formula & symmetry & case & method & remark & result & observed \\
\hline
(110) Ba2CaO6Te surface & Fm-3m & 5.9 Å film & HISS+SOC & - & calculated direct band gap 4.225 eV & - \\
Ge3Si2Sn & Pm & neutral oxygen interstitial (O_i), 24-atom cell, from the pure elements & HSE06 & doubtful: it includes the strain energy of another functional's geometry & energy of formation -2.26 eV & - \\
(101) FeIr2Ti3 surface & P4/mmm & 11.2 Å film & HSE06 & doubtful: it includes the strain energy of another functional's geometry & surface energy σ 2.87 J/m² & - \\
CNZr2 & P3m1 & neutral carbon monovacancy (V_C) (site 3 of 3), 36-atom cell, from the pure elements & LDA & doubtful: it includes the strain energy of another functional's geometry & energy of formation 1.42 eV & - \\
(100) zinc diarsenide surface & P4_32_12 & 8.0 Å film & LDA & - & VBM depth below vacuum 4.70 eV & - \\
(001) CGa2Nb3 surface & P4_132 & 7.0 Å film & r²SCAN+D3(BJ) & - & surface energy σ 2.97 J/m² & - \\
ScPt12Sn3 & P4/mmm & neutral Sc-on-Sn antisite (site 1 of 2), 32-atom cell & r2SCAN & - & average outward relaxation of the first-neighbor shell around the defect -0.020 angstrom; largest atomic shift in the host crystal 0.037 angstrom & - \\
CoFeNi4 & Pmm2 & neutral nickel antisite on the iron site (Ni_Fe), 36-atom cell, from the pure elements & r2SCAN & - & energy of formation 0.22 eV & - \\
CeO6Ti2 & P-31m & neutral titanium monovacancy (V_Ti), 27-atom cell & r2SCAN & - & calculated maximum bandgap in the neighbourhood of the Fermi energy 0.891 eV; calculated HOMO-LUMO gap 0.000 eV & undoped CeO6Ti2 (C2/m): band gap 2.7 eV \\
Al2CuPd & Fm-3m & - & HSE12 & - & DOS within ~0.4 eV of EF 0.157 states/eV per atom & - \\
O12VW4 & I4/mmm & neutral interstitial vanadium, 34-atom cell, from the pure elements & r2SCAN & - & energy of formation -0.69 eV & - \\
C3Cr2Y2 & C2/m & - & PBEsol & - & V/N 13.1 Å^3/atom & - \\
Ca2TiPt3Si4 & P-4m2 & neutral Si vacancy (site 1 of 3), 40-atom cell & PBEsol & - & DOS within ~0.4 eV of EF 0.496 states/eV per atom & - \\
ScTe & P63/mmc & Pb substituting for Sc, 1 in 16 & r²SCAN+SOC & - & DOS within ~0.4 eV of EF 0.652 states/eV per atom & - \\
(010) B2Cr2Ni surface & Immm & 10.8 Å film & PBEsol & - & surface energy σ 3.68 J/m² & - \\
FeNi3Pt & Cm & - & EAM (force field) & - & V/N 11.7 Å^3/atom & - \\
CdS3Zn2 & Cm & neutral sulfur monovacancy (V_S) (site 6 of 6), 36-atom cell, from the pure elements & r²SCAN+D3(BJ) & - & energy of formation 2.46 eV & - \\
Bi2Sb4SeTe8 & Cm & - & PBEsol+D3 & doubtful: it includes the strain energy of another functional's geometry & formation energy from the elements -0.16 eV/atom & - \\
AgGeSeS2 & C2/m & sheet, 1 layer & r²SCAN+D3(BJ) & - & vacuum work function 5.70 eV & - \\
Pd2SbZr & P6_3/mmc & germanium on the antimony site (Ge_Sb), 1 in 8 & vdW-DF3-opt2 & - & DOS within ~0.4 eV of EF 0.557 states/eV per atom & - \\
(100) Co4FeNi8 surface & C2/m & 3.9 Å film & r2SCAN & - & mean NN distance 2.346 angstrom; geometric slab thickness excluding atomic radii 3.160 angstrom; minimum interatomic distance 2.267 angstrom & - \\
(11-20) BaF6Mo surface & R-3m & 3.7 Å film & BEEF-vdW & doubtful: it includes the strain energy of another functional's geometry & surface energy σ 0.23 J/m² & - \\
As3CoIr4La2 & P-4m2 & neutral argon interstitial (Ar_i), 30-atom cell, from the pure elements & PET-OMat-S (machine-learned potential) & - & energy of formation 6.32 eV & - \\
Mg3S4Te2Zn3 & P3m1 & neutral tellurium monovacancy (V_Te) (next to 4 Mg), 36-atom cell, from the pure elements & mBEEF & doubtful: it includes the strain energy of another functional's geometry & energy of formation 2.55 eV & - \\